Simulation summary

The (110) face of Ti₂ZrN₂O (I4mm) (4.4 Å thick) was studied in PBEsol, where its density of states within about 0.2 eV of the Fermi level equals 0.584 states/eV per atom.
ordered Ta₀.₅Nb₀.₅C (P-6m2) was studied in PBEsol, where its formation energy equals -0.23 eV/atom.
An isolated sheet of BP (P6₃/mmc) (3 monolayers) was studied in HSE06, where its electron affinity equals 4.92 eV.
Within PBEsol, an aluminum-on-tin substitution (Al_Sn) (site 2 of 2) in Sn₂PbC₃ (P3m1) (1 out of 8) is found to have a lattice constant a of 3.576 Å, a lattice constant c of 8.808 Å, a mean distance from the doped site to its 4 nearest neighbours of 2.066 Å and a change in volume per atom of -1.990 %.